First-principles data

At the r2SCAN-D4//ωB97X-D3(BJ) level, the gas-phase dissociative electron attachment e⁻ + AsCl2(NHtBu) → AsCl(NHtBu) + Cl⁻ (remark: not checked against measurements) shows a thermochemical threshold energy at 0 K of -0.24 eV.
At the r2SCAN on r2SCAN+rVV10 geometries level, a free film of brookite (Pbca) TiO2 (bare, from bulk and surface energies alone) (remark: the same calculation in r2SCAN+rVV10 missed its lab check; probably wrong, as the bulk phases come out in the wrong order) shows a thickness above which it is more stable than the rutile (P42/mnm) phase (at that phase's density) of 3.8 nm.
According to RPBE//rev-vdW-DF2, CH3N(CH2)CHC(CH2)O dissociation into CH3NCHC(CH2)O and CH2 on the Ni-terminated (100) surface of δ-Ni2Si (lattice axes b < a < c) (remark: not checked against measurements) has a reaction energy (each species adsorbed separately) of -0.08 eV.
According to r²SCAN, an O atom (bonded to 3 Ga; to 1 In and 2 Ga without the defect; 3.38 Å from the defect) at interstitial H (charge -1; as a hydroxyl; nearest metals Zn at 2.4 Å, In at 2.7 Å, In at 2.8 Å, Ga at 2.8 Å and Ga at 3.0 Å) in amorphous InGaZnO_x (In/Ga/Zn molar ratio 1/3/2) (remark: not checked against measurements; a learned potential made the glass; it may ionize in a larger cell; metals trap two of the electrons, and in HSE06 such forms are almost never as stable as charge +1; without the cell's charged background, about 0.2 eV higher per unit of positive charge; with the core hole its sign may differ) has an initial-state O 1s binding-energy shift (relative to its element's mean in the defect-free film) of -0.23 eV and an initial-state O 1s binding-energy shift (relative to the same atom without the defect) of -0.23 eV.
At the r2SCAN+rVV10 level, the reaction N-H* + WCl5 → N-WCl4* + HCl (first ligand exchange) on β-Si3N4(0001), surface coverage 6.0 NH2 nm⁻² and 6.0 NH nm⁻² (A = 1.50 nm² per surface cell) (remark: not checked against measurements; other bonds change too) shows a reaction energy (from the separated reactants to the separated products) of -1.68 eV.
According to r2SCAN ΔSCF, an O atom (neighbours Zn at 1.91 Å (which has 4 O), In at 2.14 Å (6 O), In at 2.18 Å (5 O), In at 2.25 Å (6 O)) in amorphous InGaZnO_x (In/Ga/Zn molar ratio 2/2/1) (pristine structure from quench run 1) (remark: not checked against measurements; a learned potential made the glass) has a core-level O 1s binding-energy shift (relative to its element's mean in the defect-free film) of -0.49 eV.
At the ωB97M-V//ωB97X-D3(BJ) level, the gas-phase dissociation Ru(EtCp)⁺ → Ru + EtCp⁺ (remark: not checked against measurements; an atom's spin-orbit lowering may be too small; a ground state's spin is unsure) shows a dissociation energy at 0 K of 5.68 eV.
According to rev-vdW-DF2, the band of the Ru-C stretch of CH bonded to two C and Ru (mixed with the motion of the slab's own bonds; Ru-Si stretch of Si bonded to Ru and four Si; the lower in wavenumber of 2 such; one mode per cell) at the reacting site after the step Si-H* + RuCp2 → Si-Ru(C5H5)* + CpH on (2×1)-reconstructed Si(100) surface with each dimer atom capped by a single H (in-plane cell area of 1.2 nm²) (remark: the product may have lower forms) has a mean length of the stretching bonds of 2.230 Å.
According to transition-state theory on rev-vdW-DF2//r2SCAN+rVV10, RuO4 adsorbed on a-SiO2 substrate with 4.1 Si-CH3 sites per square nanometre (A = 1.45 nm² per cell) (remark: not checked against measurements; a lower, reacted state exists; one patch of a glass that a learned potential made; the slab may have a lower form) has a Arrhenius activation energy of molecular desorption (250 °C) of 0.32 eV, a log10 of the rate constant of molecular desorption in s⁻¹ (150 °C) of 11.5, a log10 of the rate constant of molecular desorption in s⁻¹ (250 °C) of 12.2, a log10 of the rate constant of molecular desorption in s⁻¹ (350 °C) of 12.7 and a log10 of the rate constant of molecular desorption in s⁻¹ (450 °C) of 13.0.
At the r2SCAN + T-matrix level, Si-site Pt (PtSi) in 4H-SiC (P63mc) (4H polytype, +2 charge state at the silicon h site) (remark: not checked against measurements; the defect's scattering is probably a little low; a weak resonance can come from the cell's size) shows a resonant phonon-scattering frequency of 3.4 THz.
According to harmonic transition-state theory on optB88-vdW//rev-vdW-DF2, the reaction Ir(MeCp)(chd)* → Ir(cyclo[C(CH2)CHCHCHCH])(chd)* + H* on Ir(111) precovered with 5.0 O per nm² (1.61 nm² cell, chd: 1,3-cyclohexadiene) (remark: the same calculation in rev-vdW-DF2 missed its lab check on clean surfaces' barriers; may be too fast, as any rise to the separated fragments isn't counted) has a log10 of the forward rate constant in s⁻¹ (200 °C) of 3.9, a log10 of the forward rate constant in s⁻¹ (300 °C) of 5.5 and a log10 of the forward rate constant in s⁻¹ (400 °C) of 6.6.
At the HSE level, interstitial O in monoclinic HfO2 (P21/c) (net spin 1 μB at charge +1 and 0 μB at charge 0) shows a mass-weighted displacement ΔQ between the charge states (+1/0) of 6.21 amu^½ Å and a largest displacement of an atom between the charge states (+1/0) of 0.86 Å.
At the PBE0-D3(BJ)//ωB97X-D3(BJ) level, the gas-phase dissociative ionization e⁻ + Mo(iPr)F5 → MoF5 + iPr⁺ + 2 e⁻ (remark: not checked against measurements) shows a thermochemical threshold energy at 0 K of 8.37 eV.
According to r²SCAN, an O vacancy with added 2 H near the interface of nitrided SiO2 on the polar faces of 4H-SiC (0.9 Å into the amorphous SiO2 from interface 1, the Si face, (0001), of 4H-SiC against nitrided SiO2) (remark: one site in one model; a metastable level in HSE06; the same calculation in HSE06 missed its lab check) has a transition level above valence band of 4H-SiC (+2/+1) of 1.10 eV.
According to transition-state theory on optB88-vdW//r2SCAN+rVV10, the reaction RuO4 → RuO3* + O* at a full inhibitor layer of CF3COOH (bound by CF3COOH → C2O2F3* + ½ H2; 5.6 per nm²), less one molecule per cell, on clean TiN(100) surface (in-plane cell area 1.78 nm², pressure of the gas 10 Pa) (remark: not checked against measurements; the product can fall back, so it assumes a further step that takes 1 s; with estimated vibrations) has a log10 of the net rate per site in s⁻¹, ignoring competing reactions (150 °C) of -7.6, a log10 of the net rate per site in s⁻¹, ignoring competing reactions (250 °C) of -5.9 and a log10 of the net rate per site in s⁻¹, ignoring competing reactions (350 °C) of -4.8.
According to r2SCAN-D4//ωB97X-D3(BJ), the gas-phase dissociative electron attachment e⁻ + InCl3 → InCl2⁻ + Cl (remark: not checked against measurements) has a thermochemical threshold energy at 0 K of 0.40 eV.
According to HSE, interstitial hydrogen near the interface between amorphous HfO2 and the underlying amorphous SiO2 (on the a-SiO2 side, 4.0 Å from interface 2, bonds: 1 O at charge +1, 1 Si at charge -1) (remark: one site in one model; this method missed its lab check) has an isotropic H-1 hyperfine coupling of the atom with the most spin (charge state 0) of 1452.0 MHz.
At the BEEF-vdW on rev-vdW-DF2 geometries level, an ordered monolayer of the carboxylic acid C12H24O3 (R-COOH → RCOO* + ½ H2, R = 11-hydroxyundecyl) on clean molybdenum (110) surface (molecules packed at 3.58 per nm², 1 to a cell) (remark: not checked against measurements) shows a work function of the uncoated surface of 4.79 eV.
According to rev-vdW-DF2//r2SCAN+rVV10, the reaction O-H* + MoO2Cl2 → O-MoO2Cl* + HCl at a full inhibitor layer of CF3C2H4SH (bound by CF3C2H4SH + OH* → C3H4SF3* + H2O; 2.7 per nm²), less one molecule per cell, on amorphous Al2O3 surface bearing 7.2 OH groups per nm² (A = 1.11 nm² per cell) (remark: not checked against measurements; one patch of a glass that a learned potential made; the slab has a lower form) has a reaction energy (from the separated reactants to the adsorbed products) of -0.56 eV and a reaction energy (from the separated reactants to the separated products) of -0.29 eV.
At the HSE06 on r2SCAN geometries level, a Zn atom (bonded to 4 O; to 5 O without the defect; 2.55 Å from the defect) at an O vacancy (charge 0; the missing O was bonded to 1 In, 1 Ga and 1 Zn; nearest metals Ga at 1.5 Å, In at 1.9 Å, Zn at 2.5 Å, Ga at 3.4 Å and Zn at 3.5 Å) in amorphous InGaZnO_x (In/Ga/Zn molar ratio 2/1/1) (remark: such values missed their lab check; a learned potential made the glass) shows a quadrupole coupling C_Q of ⁶⁷Zn of 31.0 MHz.
At the HSE06 (partly with r2SCAN force constants) + T-matrix and Boltzmann transport level, Al on Sn's site in rutile SnO2 (P42/mnm) (charge -1, no free-carrier scattering, 1e20 defects/cm³, averaged over directions) (remark: the same calculation in r2SCAN missed its lab check on dopants that give free carriers) shows a lattice thermal conductivity at 300 K (with only the defect's mass change) of 41.4 W/(m K).
According to r²SCAN, the metal atom (of those within 4 Å) whose 1s level changes most at an O vacancy (charge +2) in amorphous InGaZnO_x (In/Ga/Zn molar ratio 2/1/2) (remark: such values missed their lab check, which had only other elements; a learned potential made the glass; some sites include a lasting rearrangement of the glass) has a size of the quadrupole coupling C_Q of ¹¹⁵In (mean over 9 sites where that is In) of 318 MHz, a size of the quadrupole coupling C_Q of ¹¹⁵In (lowest of 9 sites where that is In) of 223 MHz, a size of the quadrupole coupling C_Q of ¹¹⁵In (highest of 9 sites where that is In) of 635 MHz, a scatter (1σ) of the size of the quadrupole coupling C_Q of ¹¹⁵In (over 9 sites where that is In) of 129 MHz, a size of the quadrupole coupling C_Q of ¹¹⁵In (mean over the 3 sites where it's bonded to 4 O) of 387 MHz and a size of the quadrupole coupling C_Q of ¹¹⁵In (mean over the 4 sites where it's bonded to 5 O) of 287 MHz.
At the r2SCAN with semicore states level, an O atom (bonded to 2 In, 1 Ga and 1 Zn at 1.94 to 2.20 Å) in glassy InGaZnO4 (pristine structure from quench run 5) (remark: such values missed their lab check; a learned potential made the glass) shows a quadrupole coupling C_Q of ¹⁷O of -2.01 MHz.
At the r²SCAN level, InP (F-43m) with a substitutional beryllium concentration of 1.2×10²¹ cm⁻³ (6.25% of the indium sublattice) (non-SOC calculation, ordered array of charge-neutral dopants, undoped r2SCAN+rVV10 cell parameters) (remark: the same calculation in HSE06 missed its lab check) shows a computed change in the band gap on doping (between the host-like band edges) of 0.025 eV.